AgSi2As3 (space group Cc) by r2SCAN → enthalpy of formation 0.0 eV atom⁻¹
trigonal scandium rhodium arsenide (Sc<sub>6</sub>RhAs<sub>2</sub>) (space group P31m, #157) by HSE06 → DOS near E<sub>F</sub> (about ±0.4 eV) 0.769 states/eV per atom
beta-NbPt<sub>3</sub>, tin incorporated on the platinum sublattice (SnPt) (site 3 of 4), 1 in every 24 substituted by r2SCAN → DOS near E<sub>F</sub> (about ±0.4 eV) 0.497 states/eV per atom
cubic Cu<sub>3</sub>AsS<sub>4</sub> (space group P-43m, #215), palladium incorporated on the copper sublattice (PdCu), 8.33% Pd-doped by PBEsol → DOS near E<sub>F</sub> (about ±0.4 eV) 0.422 states/eV per atom
triclinic Ge<sub>2</sub>SnSiO<sub>8</sub> (space group P-1, #2) by rigid-ion Morse (force field) → G<sub>VRH</sub> 143.9 GPa, polycrystalline Young's modulus (Hill) 366.5 GPa, maximum zone-centre phonon frequency ω<sub>max</sub> of the modelled cell 957.0 cm-1, excess enthalpy over a mechanical mixture of P21/c GeSiO<sub>4</sub> and P21/c GeSnO<sub>4</sub> 21.79 meV atom⁻¹, Voigt-Reuss-Hill Poisson ratio ν<sub>VRH</sub> 0.274, speed of sound (longitudinal, polycrystalline) 8.791 km s⁻¹
CuP4 (space group P21/c), (010) surface, 4.8 Å film by PBEsol → calculated energy gap 0.0 eV
LaSc2Ni (space group P4/mmm), (110) surface, 6.9 Å film by HSE06 → calculated energy gap 0.0 eV
monoclinic NiNb<sub>2</sub>S<sub>4</sub>Te<sub>2</sub> (space group C2/m, #12) by PBEsol → DOS near E<sub>F</sub> (about ±0.4 eV) 0.259 states/eV per atom
tetragonal yttrium ruthenium iron silicide (Y<sub>2</sub>RuFeSi<sub>2</sub>) (space group P-4m2, #115), gallium incorporated on the silicon sublattice (GaSi), 1 in every 8 substituted by r2SCAN → lattice parameter a 4.152 Å, c-axis lattice parameter 6.465 Å, ⟨d⟩ from the doped site to its 4 NNs 2.491 Å, ΔV/V (per-atom volumes) 0.879 %
trigonal TaMo<sub>3</sub>Se<sub>7</sub>Te (space group P3m1, #156) by r2SCAN+rVV10 → DOS near E<sub>F</sub> (about ±0.4 eV) 0.230 states/eV per atom
monoclinic sodium copper chromium telluride (Na<sub>2</sub>Cu<sub>2</sub>CrTe<sub>4</sub>) (space group C2/m, #12), (010) facet, film 4.0 angstroms in thickness by PBEsol+DMFT → highest long-lived on-site d-electron moment in the paramagnetic (PM) phase 3.231 Bohr magnetons, largest instantaneous d-shell magnetic moment 3.553 Bohr magnetons
tetragonal lanthanum rhodium germanide (LaRhGe) (space group I4<sub>1</sub>md, #109), (110) facet, film 4.6 angstroms in thickness by PBEsol → DOS near E<sub>F</sub> (about ±0.2 eV) 0.905 states/eV per atom
monoclinic GeSiCSn (space group C2, #5) by PBEsol (remark: doubtful: it relaxed to a cell whose proportions differ from the given one's by over 8%) → mean atomic volume 18 Å3/atom
tetragonal La-Sc-Ag compound La<sub>2</sub>ScAg (space group P4mm, #99), neutral antisite scandium on the silver sublattice (ScAg), relative to the pure elements, supercell of 32 atoms by r2SCAN+SOC (remark: doubtful: it includes the strain energy of another functional's geometry) → E<sub>f</sub> 1.0 eV
orthorhombic barium nickel fluoride (010) surface (space group Cmc2<sub>1</sub>, #36), film 7.2 angstroms in thickness by PBEsol → net magnetization 0.3 μB/atom
Mg3Ir2RhGa3 (space group P-62m), (10-10) surface, 12.6 Å film by PBEsol → electron work function 4.3 eV